Simulation summary

amorphous WO3 with 4.1 OH per nm² (a model of tungsten's native oxide), carrying the product of O-H* + Ru(tmm)(CO)3 → O-Ru(CO)3(tmm·H)*, reaction Ru(CO)3(tmm·H)* + H2 → RuH(CO)3(tmm·H)* + H* (with that H on an atom that held the fragment), 1.46 nm² cell / r²SCAN+rVV10 (remark: one patch of a glass that a learned potential made) / d_TS(H–O) of the bond formed in the reaction 1.98 Å / d_TS(Ru–H) of the bond formed in the reaction 2.38 Å / interatomic H–H distance at the TS for a bond that breaks 0.76 Å / lower bound on ν_imag of the transition state 272 cm⁻¹
Mo native oxide, modeled as a-MoO₃ with 4.1 OH/nm², reaction Mo(PhEt)2 → C16H19Mo* + H* (by C-H scission; Mo(PhEt)2 = bis(ethylbenzene)molybdenum), 1.46 nm² cell / r²SCAN+rVV10 (remark: one patch of a glass that a learned potential made) / d_TS(H–O) of the bond formed in the reaction 1.00 Å / d_TS(C–Mo) of the bond formed in the reaction 2.99 Å / d_TS(C–H) of the bond cleaved in the reaction 1.96 Å / lower bound on ν_imag of the transition state 222 cm⁻¹
amorphous Ta₂O₅ surface with an OH density of 4.7 nm⁻², reaction C2H5O* + H2O → EtOH + OH* at a full inhibitor layer of ethanol (bound by EtOH + OH* → C2H5O* + H2O; 4.7 per nm²), 1.27 nm² cell / r²SCAN+rVV10 (remark: one patch of a glass that a learned potential made; the slab has a lower form) / d_TS(H–O) of the bond formed in the reaction 1.18 Å / d_TS(O–Ta) of the bond formed in the reaction 2.16 Å / d_TS(O–H) of the bond cleaved in the reaction 1.24 Å / d_TS(O–Ta) of the bond cleaved in the reaction 2.09 Å / lower bound on ν_imag of the transition state 897 cm⁻¹ / zero-point energy correction to the transition-state energy relative to the separated reactants -0.01 eV
OH-covered wurtzite CoO(0001) (5.7 bridging OH/nm²) as a model for the native oxide on Co, reaction C4H12NOSi* + H2 → C4H13NOSi + H* at a full inhibitor layer of bis(dimethylamino)dimethylsilane (bound by SiMe2(NMe2)2 + H* → SiC4H12N* + C2H7N; 2.8 per nm²), 1.40 nm² cell / r²SCAN+rVV10 / d_TS(H–O) of the bond formed in the reaction 1.26 Å / d_TS(H–Co) of the bond formed in the reaction 1.66 Å / interatomic H–H distance at the TS for a bond that breaks 1.01 Å / shorter of the two scissile oxygen–cobalt bond distances at the transition state 2.02 Å / longer of the two scissile O–Co bond lengths in the TS geometry 2.94 Å / lower bound on ν_imag of the transition state 695 cm⁻¹